compound, system, method, remark, bond length O-H [Å], bond length O-Zn [Å], shortest hydrogen-bond length from H to its acceptor (donated to O) [Å]
"hydroxylated wurtzite ZnO(0001), with 5.6 bridging OH per nm²", "surface O atom (bonded to 2 H and Zn; donating 2 H bonds to O; 0.6 Å above the adsorbate-free surface's top heavy atom) beside intact adsorbed hexafluoroacetylacetone (enol), coverage 0.92 per nm²", r2SCAN+rVV10, the slab has an unscreened polarization field; a bond of the surface opens, 1.00, 2.04, 1.69